Ta4N5 [I4/m], Sb migration by the interstitial mechanism by PBEsol on r2SCAN geometries (remark: not checked against measurements; a lower, disordered structure isn't counted) => true interstitial energy above the ground-state configuration on a host lattice site 0.80 eV